Computed values

| compound | case | functional | remark | nuclear quadrupole coupling constant C_Q of ¹⁷O [MHz] |
|---|---|---|---|---|
| amorphous-phase InGaZnO4 | O atom (bonded to 2 Ga and 2 Zn; to 1 Ga and 3 Zn without the defect; 3.64 Å from the defect) at interstitial H (charge -1; as a hydroxyl; nearest metals Zn at 2.4 Å, Ga at 2.5 Å, Ga at 2.5 Å, In at 2.7 Å and Zn at 3.2 Å) | LAK on r2SCAN geometries | such values missed their lab check; a learned potential made the glass; metals trap two of the electrons, and in HSE06 such forms are almost never as stable as charge +1; includes a lasting rearrangement of the glass; the sign means little, as η is near 1 | 3.08 |